a parallel bilayer of WS2 in AbA BcB stacking (sites lettered from the bottom, anions in capitals) was studied in HSE06 on r2SCAN+rVV10 geometries (remark: not checked against measurements), where its Γ-point valence band edge referenced to the upper vacuum level equals -5.764 eV, its fraction of the VBM state localized on layer 1 from the bottom equals 47 %, its fraction of the VBM state localized on layer 2 from the bottom equals 53 %, its E_CBM at K w.r.t. the vacuum above the top surface equals -3.852 eV, its proportion of the conduction-band-edge state localised in layer 1 from the bottom equals 100 % and its proportion of the conduction-band-edge state localised in layer 2 from the bottom equals 0.00 %.
Within r2SCAN+rVV10, an In2S3 monolayer in the α-In2Se3 structural family (relaxed from a polar start, fourfold metal below and sixfold above) (remark: not checked against measurements; another form is lower than the polar one) is found to have a valence band edge position EV relative to E_vac above the slab (at 0.25 of the path from Γ to M) of -7.410 eV and a vacuum-aligned CBM at the Gamma point (top-side vacuum reference) of -5.789 eV.
Within optB86b-vdW, 4L-MoSe2 with stacking order AbA-BaB-AcA-CaC (site letters run upward through the stack, cations lowercase and anions uppercase) (remark: not checked against measurements) is found to have a VBM energy with the top-side vacuum level set to zero of -5.230 eV and a conduction band edge with respect to the vacuum level above the slab of -4.277 eV.
a Ga2S3 monolayer in the α-In2Se3 structural family (+2% equibiaxial strain, relaxation seeded with a polar structure, top/bottom metal coordination 6/4) was studied in r2SCAN+rVV10 (remark: not checked against measurements), where its valence band edge position EV relative to E_vac above the slab (at 0.36 of the path from Γ to M) equals -7.274 eV and its vacuum-aligned CBM at the Gamma point (top-side vacuum reference) equals -5.209 eV.
a stack of MoS2, WS2 and MoS2 (bottom to top) in AbA BaB AbA stacking (sites lettered from the bottom, anions in capitals, strained to a common lattice) was studied in LDA (remark: not checked against measurements), where its VBM energy with the top-side vacuum level set to zero equals -5.452 eV and its conduction band edge with respect to the vacuum level above the slab equals -4.477 eV.
Within HSE06 on r2SCAN+rVV10 geometries, a bilayer of MoSSe (Se-Mo-S from the bottom) on MoSSe (S-Mo-Se from the bottom) in AbA CbC stacking (sites lettered from the bottom, anions in capitals) (remark: not checked against measurements) is found to have a Γ-point valence band edge referenced to the upper vacuum level of -6.324 eV, a fraction of the VBM state localized on layer 1 from the bottom of 50 %, a fraction of the VBM state localized on layer 2 from the bottom of 50 %, an E_CBM at K w.r.t. the vacuum above the top surface of -4.426 eV, a proportion of the conduction-band-edge state localised in layer 1 from the bottom of 50 % and a proportion of the conduction-band-edge state localised in layer 2 from the bottom of 50 %.
a 4-layer stack of InSe in AbbA CaaC BccB CbbC stacking (site letters run upward through the stack, cations lowercase and anions uppercase) was studied in rev-vdW-DF2 with spin-orbit coupling (remark: not checked against measurements), where its VBM relative to the vacuum level above (at 0.15 of the way from Γ to K) equals -5.607 eV, its fraction of the VBM state localized on layer 1 from the bottom equals 17 %, its fraction of the VBM state localized on layer 2 from the bottom equals 36 %, its fraction of the VBM state localized on layer 3 from the bottom equals 33 %, its fraction of the VBM state localized on layer 4 from the bottom equals 14 % and its vacuum-aligned CBM at the Gamma point (top-side vacuum reference) equals -5.017 eV.
Within rev-vdW-DF2 with spin-orbit coupling, multilayer MoS2 (layers: 5, stacking: AbA CaC AcA CaC AbA) (site letters run upward through the stack, cations lowercase and anions uppercase) (remark: not checked against measurements) is found to have a Γ-point valence band edge referenced to the upper vacuum level of -5.595 eV, a fraction of the VBM state localized on layer 1 from the bottom of 8 %, a fraction of the VBM state localized on layer 2 from the bottom of 26 %, a fraction of the VBM state localized on layer 3 from the bottom of 32 %, a fraction of the VBM state localized on layer 4 from the bottom of 26 % and a fraction of the VBM state localized on layer 5 from the bottom of 8 %.
Within rev-vdW-DF2, 3L-WSe2 with the stacking sequence AbA CaC AcA (site letters run upward through the stack, cations lowercase and anions uppercase) (remark: not checked against measurements) is found to have a VBM energy with the top-side vacuum level set to zero of -5.127 eV and a conduction band edge with respect to the vacuum level above the slab of -3.974 eV.
a 4-layer stack of BN in Ab Bc Ca Ab stacking (site letters run upward through the stack, cations lowercase and anions uppercase) was studied in optB86b-vdW (remark: not checked against measurements), where its VBM energy with the top-side vacuum level set to zero equals -5.577 eV and its conduction band edge with respect to the vacuum level above the slab equals -1.543 eV.
Within PBEsol, single-layer SnTe with the SnS-type structure (initially polar structure relaxed at -2% zigzag strain and fixed armchair cell length) (remark: not checked against measurements; it has no polar well) is found to have a VBM energy with the top-side vacuum level set to zero of -3.779 eV and a conduction band edge with respect to the vacuum level above the slab of -3.462 eV.
a bilayer of α-In2Se3-type Ga2Se3 (fourfold side down) in AbBcA BaAcB stacking (sites lettered from the bottom, anions in capitals) was studied in LDA (remark: not checked against measurements; rough, as the gap is nearly or fully closed), where its VBM energy with the top-side vacuum level set to zero equals -6.171 eV and its conduction band edge with respect to the vacuum level above the slab equals -6.104 eV.
Within optB86b-vdW, a bilayer of H-WSTe (Te-W-S from the bottom) on MoSe2 in AbA BcB stacking (registry given bottom first, anions in caps, strained to a shared lattice constant a) (remark: not checked against measurements) is found to have a VBM energy with the top-side vacuum level set to zero of -5.971 eV and a conduction band edge with respect to the vacuum level above the slab of -5.346 eV.
Within optB86b-vdW, rhombohedrally stacked 3L-GaSe in the AbbA BccB CaaC configuration (site letters run upward through the stack, cations lowercase and anions uppercase) (remark: not checked against measurements) is found to have a VBM energy with the top-side vacuum level set to zero of -5.504 eV and a conduction band edge with respect to the vacuum level above the slab of -4.270 eV.
Within LDA, a 4-layer stack of H-MoTe2 in AbA BcB AbA BaB stacking (site letters run upward through the stack, cations lowercase and anions uppercase) (remark: not checked against measurements) is found to have a VBM energy with the top-side vacuum level set to zero of -4.968 eV and a conduction band edge with respect to the vacuum level above the slab of -4.191 eV.
Within PBEsol with spin-orbit coupling, a single CuInP2S6-type layer of CuInP2S6 (εxx = εyy = -4%, relaxed from a polar configuration, dipole along +z) (remark: not checked against measurements) is found to have a Γ-point valence band edge referenced to the upper vacuum level of -5.451 eV and a vacuum-aligned CBM at the Gamma point (top-side vacuum reference) of -3.651 eV.